[optB88-vdW//rev-vdW-DF2] decomposition of surface-bound SiHF3 to surface-bound SiHF2 and fluorine adatom on Mo(111) (remark: not checked against measurements): reaction energy E_rxn, non-interacting separate adsorbates = -1.63 eV
[RPBE//rev-vdW-DF2] the reaction CH3CC* → CH2CC* + H* on Ru(10-11) (remark: not checked against measurements): reaction energy E_rxn, non-interacting separate adsorbates = 0.18 eV
[RPBE//r2SCAN+rVV10] a-InGaZnO4 with 6.9 OH/nm², reaction O-AlMe2* + H2O → O-AlMe(OH)* + CH4 (co-reactant's ligand exchange; following O-H* + AlMe3 → O-AlMe2* + CH4; the grafted Al is bonded to one O and one OH of the surface), 1.16 nm² slab cell (remark: not checked against measurements; one patch of a glass that a learned potential made; other bonds change too): reaction energy with both reactants and products at infinite separation = -0.28 eV, E(adsorbed products) − E(separated reactants), before desorption = -0.19 eV, energy cost of desorbing the gaseous product from the surface = -0.09 eV
[rev-vdW-DF2//r2SCAN+rVV10] OH-terminated α-cristobalite SiO2(101), 4.9 single SiOH/nm², reaction O-SiMe2(NMe2)* + OH → O-SiMe(NMe2)(CH2)* + H2O (hydrogen abstraction by a radical; following O-H* + SiMe2(NMe2)2 → O-SiMe2(NMe2)* + HNMe2; the grafted Si is bonded to one O of the surface), 1.63 nm² slab cell (remark: not checked against measurements): reaction energy with both reactants and products at infinite separation = -0.82 eV, E(adsorbed products) − E(separated reactants), before desorption = -0.96 eV, energy cost of desorbing the gaseous product from the surface = 0.15 eV